Simulation summary

* gallium antimonide (GaSb) [F-43m, No. 216], tensile axis ∥ [100], all other σij = 0: RPBE (remark: the same calculation in r2SCAN missed its lab check) ideal tensile strength (first maximum of the true stress) 10.1 GPa
* adsorbed HCO on Rh(111) bearing 1.3 preadsorbed 1,1,1,5,5,5-hexafluoroacetylacetonate (hfac) groups per nm², 1.57 nm² cell, hfac: hexafluoroacetylacetonate: rev-vdW-DF2 (remark: this method missed its lab check on clean surfaces) E_form (ref. CH4(g), H2O(g), H2(g)) 1.17 eV
* amorphous mixed oxide of indium, gallium and zinc in the atomic proportions 1:4:1, Ga atom (neighbours O at 1.79, 1.81 and 1.86 Å; H at 1.71 Å; nearest metal Zn at 3.05 Å; 1.71 Å from the defect) at an O vacancy holding one H (charge +1; as H on metal; the missing O was bonded to 1 In, 1 Ga and 1 Zn; nearest metals Ga at 1.9 Å, In at 2.1 Å, Zn at 2.2 Å, Ga at 3.5 Å and Zn at 3.6 Å): HSE06 on r2SCAN geometries (remark: such values missed their lab check; a learned potential made the glass; the sign means little, as η is near 1) quadrupole interaction constant C_Q of the ⁷¹Ga nucleus 28.6 MHz, quadrupolar asymmetry 0.93
* Ga2O3 in the amorphous state, O atom (bonded to 3 Ga; 3.83 Å from the defect) at an O vacancy holding two H (charge +2; as one H on metal and a hydroxyl; the missing O was bonded to 3 Ga; nearest metals Ga at 1.8 Å, Ga at 1.9 Å, Ga at 2.3 Å, Ga at 3.0 Å and Ga at 3.7 Å): r2SCAN (remark: such values missed their lab check; a learned potential made the glass) ¹⁷O quadrupole coupling constant (C_Q) 5.65 MHz, quadrupolar asymmetry 0.46
* β-Si3N4(0001) bearing 6.0 NH2 groups and 6.0 NH groups per nm², reaction N-H* + VO(OiPr)3 → N-VO(OiPr)2* + iPrOH (first ligand exchange), surface supercell of 1.50 nm²: HSE06-D3(BJ)//r2SCAN+rVV10 (remark: not checked against measurements) energy of adsorption before reaction, with negative values for bound states -1.01 eV, overall reaction energy, from separated reactants to separated products -0.33 eV, reaction energy from separated reactants to adsorbed products, before desorption -0.76 eV, energy needed to release the adsorbed product into the gas phase 0.43 eV
* cubic Y2O3 [Ia-3], Ca on Y's site next to Ge on Y's site, charge +1, spin 1/2, on the Y site with 6 O at a mean 2.28 Å and the Y site with 6 O at a mean 2.28 Å, about C1 symmetry, nucleus: Y with 6 O at 2.24 to 2.36 Å, 4.95 Å from the atom with the most spin: HSE06 (remark: the isotropic part lacks core polarization) ⁸⁹Y hyperfine A-tensor eigenvalue of smallest magnitude -0.28 MHz, intermediate-magnitude principal value of the ⁸⁹Y hyperfine tensor -0.29 MHz, yttrium-89 principal hyperfine coupling of greatest magnitude -1.99 MHz
* α-quartz SiO2(0001) surface bearing 9.7 F/nm², after uptake of 1.4 HF/nm², cell area 1.44 nm²: HSE06//r2SCAN+rVV10 (remark: a rebuilt layer, which a real surface needn't reach) modification-induced vacuum level shift, measured against the potential deep inside the slab -0.19 eV
* amorphous In-Ga-Zn oxide (In:Ga:Zn = 2:1:3), O atom (neighbours Zn at 1.90 Å (which has 4 O), In at 2.08 Å (5 O), In at 2.15 Å (6 O), In at 2.28 Å (6 O)), defect-free, quenched sample 3: r2SCAN (remark: not checked against measurements; a learned potential made the glass) O 1s binding energy shift in the initial-state approximation, relative to the O mean in the pristine film 0.08 eV
* rhenium (Re) [P63/mmc, No. 194], C–vacancy complex, relative to the vacancy-free host, C adjacent to 5 Re, CH4 as C source and H2 as by-product: r2SCAN (remark: not checked against measurements) dissolution energy neglecting zero-point vibrations 4.14 eV, ZPE-corrected solution energy 3.59 eV
* N_i near the a-Al2O3/a-InGa3Zn2O8 interface, 0.7 Å into the amorphous InGa3Zn2O8 from interface 2, bonded to 1 In + 2 O at charge +3, bonded to 1 Ga + 1 O + 2 Zn at charge -1: HSE06 (remark: one site in one model; one charge is only metastable; the glass itself may hold the carrier; this method missed its lab check; includes rebonding) vertical defect level above the valence band edge of amorphous InGa3Zn2O8, charge state -1 to 0 1.37 eV, lattice relaxation energy following the vertical -1 → 0 transition 1.82 eV, mass-weighted distortion ΔQ (0/-1) 10.0 amu^½ Å
* tetragonal (P42/nmc) Hf0.25Zr0.75O2 with Si on 6.25% of the cation sites, stress-free, one quasi-random Zr23Hf7Si2O64 cell: r2SCAN+rVV10 effective coordination number of silicon 4.0, d_mean(Si), bond length 1.675 angstrom, effective coordination number of zirconium 6.4, d_mean(Zr), bond length 2.137 angstrom, effective coordination number of hafnium 6.5, d_mean(Hf), bond length 2.129 angstrom
* Si dangling-bond defect of the Si_2O≡Si type near the interface of Al2O3 on Si(001), 0.6 Å into the Si from interface 2, the lower (001) face of Si against Al2O3, total charge 0, reaction: Si• + HF → Si-F + H: LC-ωPBE (remark: one path at one site in one model; the released atom ends up bonded, not free; an end point may not be fully relaxed; the path dips below its start; not checked against measurements) relative energy of the initial state (zero: separated neutral dangling bond and HF gas molecule) -0.08 eV
* reaction Al(N(CH3)2)* → Al* + N(CH3)2* on Al/Rh-terminated RhAl(110) precovered with 4.0 Cl per nm², A = 1.01 nm²: harmonic transition-state theory on RPBE//rev-vdW-DF2 (remark: the layer rearranges into a higher form than its reference, and a lower one may exist; an adsorbed state may be short-lived; the barrier may be too high, as the path starts above the reactants' lowest state) log₁₀(k_−1/s⁻¹), reverse step, per site with θ = 1 for each reacting adsorbate, T = 300 °C 9.6
* NH2/OH/NH-terminated a-Si2N2O (1.7, 3.4 and 3.4 groups/nm², respectively), etch step (*NH)2(*O)Si(OH) + HF(g) + HF(g) → (*NH)(*O)SiF(OH) + *NH2 + HF(g) (HF breaking the Si-N back bond, with a second HF as the proton's relay), attack on the 1.73 Å bond of the Si with pre-reaction bonds to O (1.62, 1.66 Å) and N (1.70, 1.73 Å), in a cell of 1.18 nm²: rev-vdW-DF2//r2SCAN+rVV10 (remark: not checked against measurements; one patch of a glass that a learned potential made; one site of one small amorphous model; the surface is metastable, as it has a lower form) ΔE_ads of the co-adsorbed reactant pair (negative if favorable) -1.68 eV
* the aqueous cleavage of the Si-Si bond of SiF3-SiH2PH2 (a cluster model of phosphorus-doped silicon) by F⁻, 3 further explicit waters, etchant at 1 mol/L, associative path: ωB97M-V/C-PCM//B3LYP-D4 (remark: this method missed its lab check) Δ‡G at 25 °C (greatest increase from the reactants or any preceding local minimum) 67.3 kJ mol⁻¹, log10 of the reaction rate per bond in 1/s from the Eyring equation at 25 °C with 1 M etchant 1.0
* adsorbate-free Ge(001)-(2×1), reaction H2S(g) → SH* + H* (dissociative adsorption) at neighbouring atoms of two dimers in one row (bare Ge and bare Ge), surface supercell of 2.56 nm²: transition-state theory on RPBE//r2SCAN+rVV10 (remark: r2SCAN+rVV10 missed its lab check on barriers) log rate (base 10, s⁻¹ per free site) with the gas at 1 Torr as the initial state, at 500 °C 1.9, log10(k/s⁻¹) from the adsorbed state at 300 °C 10.4, log10(k/s⁻¹) from the adsorbed state at 400 °C 10.6